DFT results

Q: What does DFT (LDA) give for Pb_In in tetragonal indium (In) in I4/mmm (1 in 27) (remark: doubtful)?
A: The mean density of states in a window of roughly ±0.4 eV centred on E_F is 0.433 states/eV per atom.

Q: What does DFT-PBE give for Al_Ag in tetragonal ZnAgPt2 in P4/mmm (1 in 8)?
A: The mean density of states in a window of roughly ±0.4 eV centred on E_F is 0.330 states/eV per atom.

Q: What does DFT-PBE give for neutral v_O (next to 1 Nb and 2 Ti) in tetragonal NbTiO4 in P-421m (24-atom cell)?
A: The mean density of states in a window of roughly ±0.4 eV centred on E_F is 0.580 states/eV per atom.

Q: What does rev-vdW-DF2 give for trigonal PtSnSSe3 in P3m1?
A: The mean density of states in a window of roughly ±0.4 eV centred on E_F is 0.203 states/eV per atom.

Q: What does DFT-PBE give for neutral Se_S (site 1 of 3) in monoclinic Pt3TeS3Se2 in Cm (27-atom cell) (remark: doubtful)?
A: The mean density of states in a window of roughly ±0.4 eV centred on E_F is 0.233 states/eV per atom.

Q: What does LAK give for Au4CuAgSn6 in P3m1?
A: The mean density of states in a window of roughly ±0.4 eV centred on E_F is 0.324 states/eV per atom.

Task: estimate the TPSS result for B1 indium nitride (remark: doubtful: the average over energy may be far from the value at the Fermi level itself, and can even change the other way).
Answer: mean density of states in a window of roughly ±0.4 eV centred on E_F 0.196 states/eV per atom

Q: What does PBE+D3(BJ) give for neutral v_Se (site 2 of 3) in trigonal ordered PtSe1.5Te0.5 in P-3m1 (36-atom cell)?
A: The mean density of states in a window of roughly ±0.4 eV centred on E_F is 0.357 states/eV per atom.

Q: What does DFT-PBEsol give for neutral v_Cr in monoclinic CrWSi4 in C2/m (36-atom cell) (remark: doubtful: the average over energy may be far from the value at the Fermi level itself, and can even change the other way)?
A: The mean density of states in a window of roughly ±0.4 eV centred on E_F is 0.170 states/eV per atom.

Task: estimate the optB88-vdW result for orthorhombic InAuSb in Amm2.
Answer: mean density of states in a window of roughly ±0.4 eV centred on E_F 0.388 states/eV per atom

Task: estimate the r2SCAN+SOC result for neutral v_Zr in tetragonal ZrHfCN in P4/mmm (32-atom cell).
Answer: mean density of states in a window of roughly ±0.4 eV centred on E_F 0.203 states/eV per atom

Q: What does DFT-r2SCAN give for RuRh in P4/mmm?
A: The mean density of states in a window of roughly ±0.4 eV centred on E_F is 1.060 states/eV per atom, the VRH shear modulus G is 194.9 GPa, the E_Hill is 483.6 GPa, the Poisson's ratio (Voigt–Reuss–Hill average) is 0.241, the polycrystalline P-wave velocity is 6.771 km s⁻¹ and the aggregate shear-wave velocity V_S is 3.956 km s⁻¹.

Task: estimate the DFT-PBEsol result for a neutral Pd vacancy (site 1 of 2) in Pt3PdSi2 in Amm2 (36-atom cell).
Answer: mean density of states in a window of roughly ±0.4 eV centred on E_F 0.195 states/eV per atom

Q: What does PBE+D3(BJ) give for neutral v_S (next to 3 W) in hexagonal WTaS4 in P-6m2 (24-atom cell)?
A: The mean density of states in a window of roughly ±0.4 eV centred on E_F is 0.388 states/eV per atom.

Task: estimate the SCAN result for neutral v_Mo (site 1 of 2) in delta-molybdenum mononitride in P63mc (32-atom cell).
Answer: mean density of states in a window of roughly ±0.4 eV centred on E_F 0.406 states/eV per atom

Q: What does DFT (LDA) give for neutral v_Co in cubic Co4NbTi in F-43m (24-atom cell)?
A: The mean density of states in a window of roughly ±0.4 eV centred on E_F is 1.397 states/eV per atom.

Task: estimate the DFT (LDA) result for As_S (site 3 of 3) in trigonal NbWS3Te in P3m1 (16.7% As) (remark: doubtful).
Answer: mean density of states in a window of roughly ±0.4 eV centred on E_F 0.652 states/eV per atom

Q: What does DFT-r2SCAN give for a Zn-for-B substitution (site 1 of 2) in GaBSb2 in #156 (sublattice concentration 1/18)?
A: The mean density of states in a window of roughly ±0.4 eV centred on E_F is 0.065 states/eV per atom.

Task: estimate the DFT-PBE result for Ti_Mn in tetragonal GaMnGe in P4/nmm (25% Ti).
Answer: mean density of states in a window of roughly ±0.4 eV centred on E_F 0.438 states/eV per atom, spin polarization near the Fermi level 17.01 %, net spin magnetic moment per cell 6.611 μB and highest spin magnetic moment among all atomic sites 2.360 μB

Task: estimate the DFT-r2SCAN result for PtNiAl2 in I4/mmm.
Answer: mean density of states in a window of roughly ±0.4 eV centred on E_F 0.395 states/eV per atom

Q: What does DFT-r2SCAN give for Cd_Pd (site 1 of 3) in alpha-Pd3Mg (4.17% Cd) (remark: doubtful)?
A: The mean density of states in a window of roughly ±0.4 eV centred on E_F is 0.574 states/eV per atom.

Q: What does SCAN give for Cd_Sb in cubic Ti3Sb in Pm-3n (25% Cd) (remark: doubtful: the average over energy may be far from the value at the Fermi level itself, and can even change the other way)?
A: The mean density of states in a window of roughly ±0.4 eV centred on E_F is 1.280 states/eV per atom.

Q: What does RPBE give for Cu2Ag2In3Sn in Pmm2?
A: The mean density of states in a window of roughly ±0.4 eV centred on E_F is 0.338 states/eV per atom.

Q: What does PBE+D3(BJ) give for V substituting for W (next to 3 S and 3 Se) in Nb2W2S5Se3 in P3m1 (25% V)?
A: The mean density of states in a window of roughly ±0.4 eV centred on E_F is 0.425 states/eV per atom, the spin polarization near the Fermi level is -5.46 % and the highest spin magnetic moment among all atomic sites is 0.740 μB.